Computed values

Formula	System	Functional	Shortest nonbonded distance from adsorbate S to surface Se [Å]	Largest change in S-H bond length on adsorption [Å]
H₂S adsorbate on a substrate-free MoSe₂ monolayer	coverage 0.66 per nm², intact	r2SCAN+rVV10	3.59	0.003